- hexagonal lanthana, Al(La)–Al(La) pair, charge +1, spin 1/2, about C1 symmetry, nucleus: La with 7 O at 2.35 to 2.88 Å, 2.75 Å from the atom with the most spin, mean of 2 alike: r2SCAN on HSE06 geometries (remark: the isotropic part lacks core polarization) isotropic hyperfine constant a_iso of ¹³⁹La -16.6 MHz, anisotropic ¹³⁹La hyperfine coupling constant b (A∥ = a + 2b) -0.98 MHz